compound  case  method  average DOS within approximately ±0.2 eV of the Fermi level [states/eV per atom]
B11 TiAu (100)  5.0 Å film  MS-B86bl  1.482